First-principles data

- Li2Cd2PSb [R3m]: SevenNet-l3i5 (machine-learned potential) stiffness matrix element C44 16.94 GPa, polycrystalline Poisson's ratio ν (Hill average) 0.319, longitudinal sound velocity vl (polycrystalline) 3.607 km s⁻¹, transverse acoustic velocity vT in polycrystalline form 1.861 km s⁻¹, Debye characteristic temperature from elastic data 221.0 K
- Mg2CdZn2Se5 [R3m, No. 160], under biaxial strain of +1.5% in the (0001) plane: PBEsol computed minimum direct energy gap 1.100 eV